Computed values

When Ba6Bi3S2 [#139] is calculated with HSE06, the density of states within about 0.4 eV of the Fermi level is 0.322 states/eV per atom. We ran LDA on ZrPdSb [#62] (remark: doubtful: it includes the strain energy of another functional's geometry) and found that its energy of formation is -0.8 eV per atom. When MnFe5CoGe [#10] is calculated with PBEsol, the volume is 11 Å³ per atom. When La7YO12 [#6] (at a pressure of 6 GPa) is calculated with r2SCAN, the onset of strong absorption (10 per μm) is 4.543 eV, the reflectance at 589 nm is 14.71 %, the refractive index at 589 nm is 2.244, the extinction coefficient at 589 nm is 0.000, the refractive index at 193 nm is 2.639 and the extinction coefficient at 193 nm is 1.091. We ran PBEsol on Au4GeSb3 [Pm-3m] and found that its lowest optical phonon at the zone centre (negative if imaginary) is 34.53 cm⁻¹. We ran r2SCAN on H8N2ClF [#216] and found that its calculated smallest direct gap is 6.147 eV. When Zn2SnGeO6 [R3] is calculated with r2SCAN, the mean electron mass is 0.23 electron masses. We ran HSE06+D3(BJ) on SnSb6Te10 [R-3m] and found that its calculated band gap is 0.4 eV.